Simulation summary

Crystal & Symmetry & Functional & Result \\
\hline
Ca6AlSnO2 & Fm-3m & PET-OMat-S (machine-learned potential) & lowest optical phonon at the zone centre (negative if imaginary) 64.74 cm⁻¹ \\
Cu5RuAl6 & Cmmm & PET-OMat-S (machine-learned potential) & lowest optical phonon at the zone centre (negative if imaginary) 41.84 cm⁻¹ \\
AgReO4 & I41cd & r2SCAN+D3(BJ) & lowest optical phonon at the zone centre (negative if imaginary) 20.02 cm⁻¹; mean electronic relative permittivity 3.715; long-wavelength refractive index (mean over directions) 1.927; birefringence (extraordinary less ordinary index) 0.044 \\
Ac2HfN2O2 & I4/mmm & SevenNet-0 (machine-learned potential) & lowest optical phonon at the zone centre (negative if imaginary) -36.30 cm⁻¹ \\
Fe5Pt6Ni & Cmmm & PET-OMat-S (machine-learned potential) & lowest optical phonon at the zone centre (negative if imaginary) 72.33 cm⁻¹ \\
CaPb2Te3 & Immm & PET-OMat-S (machine-learned potential) & lowest optical phonon at the zone centre (negative if imaginary) 36.21 cm⁻¹ \\
C6H2B2Cl2O4 & P-1 & rVV10 & lowest optical phonon at the zone centre (negative if imaginary) 54.79 cm⁻¹ \\
TaW2Cu & Fm-3m & EAM (force field) & lowest optical phonon at the zone centre (negative if imaginary) 155.9 cm⁻¹ \\
TiMo7 & Cmmm & SevenNet-l3i5 (machine-learned potential) & lowest optical phonon at the zone centre (negative if imaginary) 27.05 cm⁻¹ \\
V2ReAl & P42/mmc & PET-OMat-S (machine-learned potential) & lowest optical phonon at the zone centre (negative if imaginary) 124.2 cm⁻¹ \\
Rb2NbSeCl5 & I4mm & PET-MAD-S 1.6 (machine-learned potential) & lowest optical phonon at the zone centre (negative if imaginary) 26.46 cm⁻¹ \\
In2GaPBi2 & I-4m2 & DFT (LDA) & lowest optical phonon at the zone centre (negative if imaginary) 27.09 cm⁻¹ \\
CaCu2Sn2 & Cmcm & SevenNet-0 (machine-learned potential) & lowest optical phonon at the zone centre (negative if imaginary) -40.23 cm⁻¹ \\
Ta4Ir5Sb5 & I-4 & MACE-MPA-0+D3(BJ) (machine-learned potential) & lowest optical phonon at the zone centre (negative if imaginary) 60.79 cm⁻¹ \\
Ba3In2O5Se & P4/mmm & SevenNet-0 (machine-learned potential) & lowest optical phonon at the zone centre (negative if imaginary) 38.91 cm⁻¹ \\
Rh4AuMg3 & P4/mmm & PET-OMat-S (machine-learned potential) & lowest optical phonon at the zone centre (negative if imaginary) 37.08 cm⁻¹ \\